| compound | space group | system | theory | result | measured |
|---|---|---|---|---|---|
| W₂HfN | P4/nmm | on the lattice of HfTa2N | DFT-PBEsol | C33 362.9 GPa; C44 102.4 GPa; Hill-averaged Poisson ratio 0.270; isotropic aggregate VP 4.746 km s⁻¹; polycrystalline transverse sound velocity 2.664 km s⁻¹; ΘD (elastic) 359.3 K | - |
| SiO₂ | P-3m1 | - | optB88-vdW | C33 60.28 GPa; C44 5.02 GPa; Hill-averaged Poisson ratio 0.269 | SiO2 (amorphous, vitreous): Poisson's ratio 0.17 (298 K) |